Task: estimate the r²SCAN+SOC result for AuCuAl in Ama2.
Answer: formation energy per atom -0.31 eV per atom

Task: estimate the rMS-RPBEl result for Sn2GeSi in Pmm2, orthorhombic.
Answer: formation energy per atom 0.14 eV per atom